First-principles data

| crystal | symmetry | case | functional | remark | result |
|---|---|---|---|---|---|
| hexagonal silicon carbide | P6_3mc | S on C's site at the C core of the Frank partial of vacancy type, 4H polytype, Burgers vector 1/4[0001], line along ⟨11-20⟩, fault plane (0001), lowest core structure found, one defect per 12.3 Å of line | r2SCAN meta-GGA | this method missed its lab check in Si | binding energy to the dislocation (positive if they attract, Fermi level at mid-gap, charge +1 at the core and +2 in the bulk) 1.84 eV; binding energy to the dislocation (positive if they attract, charge +2) 1.37 eV; binding energy to the dislocation (positive if they attract, charge +1) 2.64 eV; binding energy to the dislocation (positive if they attract, charge 0) 3.37 eV |
| cubic silicon | Fd-3m | Pd on Si's site at the Frank partial of interstitial type, Burgers vector 1/3⟨111⟩, line along ⟨110⟩, fault plane (111), core structure: 5/7 ring, with every atom fourfold, one defect per 15.4 Å of line | r2SCAN meta-GGA | this method missed its lab check | binding energy to the dislocation (positive if they attract, charge 0) 1.66 eV |
| cubic gallium arsenide | F-43m | Ga on As's site at the Ga core of the perfect 60° dislocation, Burgers vector 1/2⟨110⟩, line along ⟨110⟩, glide plane (111), core structure: glide set, with a 5/7 ring and a single period, one defect per 16.0 Å of line | HSE06 on r2SCAN geometries | the same calculation in r2SCAN missed its lab check in Si; includes the potential of a charged line, which depends on the cell | binding energy to the dislocation (positive if they attract, Fermi level at mid-gap, charge -2 at the core and -1 in the bulk) 1.19 eV; binding energy to the dislocation (positive if they attract, charge -2) 1.24 eV |